Computed values

Compound & Space group & Case & Method & Result \\
\hline
LaCd3Al2 & P6/mmm & - & PET-OMat-S (machine-learned potential) & volume per atom 23.2 Å³/atom \\
Sc3In2Al2N7 & R-3m & -2% biaxial strain in the (0001) plane & GGA-PBEsol & computed band gap 0.42 eV \\